DFT results

Crystal & Symmetry & System & Functional & Volume [Å³/atom] \\
\hline
AlGaP$_{2}$ & P-4m2 & -2.25% [110] uniaxial strain & DFT (PBEsol) & 20.1 \\